Simulation summary

Calculations on half-Heusler LuNiSb (F-43m) (+2.4% biaxial strain in the (111) plane) with MACE-MPA-0 (machine-learned potential) yield an energy relative to the unstrained cell of 13.60 meV/atom and a mean in-plane stress, positive in tension of 4.276 GPa.